- AlHCl* → AlCl* + H* on Ni(111): harmonic transition-state theory on r2SCAN+rVV10//rev-vdW-DF2 (remark: the same calculation in rev-vdW-DF2 missed its lab check on barriers; the saddle is mainly another motion than the bond's breaking) log10(kf/s⁻¹) at 200 °C 10.2, log10(kf/s⁻¹) at 300 °C 10.7, log10(kf/s⁻¹) at 400 °C 11.0, log10 of the backward rate constant in site⁻¹ s⁻¹ at 300 °C and unit coverages 3.7
- splitting of chemisorbed SiBr₂CH₃ into adsorbed SiBrCH₃ and a bromine adatom on Si-terminated C54-type TiSi₂(111): harmonic transition-state theory on RPBE//rev-vdW-DF2 log10(kf/s⁻¹) at 200 °C 12.4, log10(kf/s⁻¹) at 300 °C 12.4, log10(kf/s⁻¹) at 400 °C 12.5, log10 of the backward rate constant in site⁻¹ s⁻¹ at 300 °C and unit coverages 11.2